With optB88-vdW//rev-vdW-DF2, we obtain for the reaction Si2H6* → 2 SiH3* on Si-terminated C54-TiSi2(111) precovered with 4.4 CH3CH(CH3)O per nm² (1.36 nm² cell) (remark: not checked against measurements; the surface itself rearranges; the layer rearranges into a lower form than its reference; an adsorbed state may be short-lived; the layer has a lower arrangement that the search missed; the search may have missed a lower arrangement of the layer) a reaction energy with each species adsorbed separately of 0.96 eV. With r2SCAN, we obtain for scandium on a copper site at a coherent twin boundary (CTB) on (111) in Cu (copper) (Fm-3m) a net atomic charge of Sc from Bader analysis, site nearest the fault plane of 1.52 e, a nearest-neighbour distance of Sc at the site closest to the fault plane of 2.604 Å, a net atomic charge of Sc from Bader analysis, far from the fault of 1.51 e, a d_NN(Sc) far from the fault of 2.602 Å and a V_rel (far from the fault) of 9.4 Å³.